- gaseous CrOBr, name: bromooxochromium: binary-encounter-Bethe (BEB) theory on G0W0 levels//ωB97X-D3(BJ) (remark: not checked against measurements) total electron-impact ionization cross section at 10 eV 0.0197 Å², total electron-impact ionization cross section at 12 eV 0.376 Å², total electron-impact ionization cross section at 15 eV 1.71 Å², total electron-impact ionization cross section at 20 eV 3.81 Å², total electron-impact ionization cross section at 30 eV 6.46 Å², total electron-impact ionization cross section at 50 eV 8.62 Å²
- wurtzite GaN in P63mc, Mn on Ga's site next to interstitial Be, in its lowest form at each charge: r²SCAN (remark: the pair may not be bound; one charge would lose its carrier to a band; not checked against measurements) transition level above valence band (+3/+2) -0.01 eV, pressure coefficient of the transition level's height above the valence band (+3/+2) 1 meV/GPa, pressure coefficient of the transition level's depth below the conduction band (+3/+2) 35 meV/GPa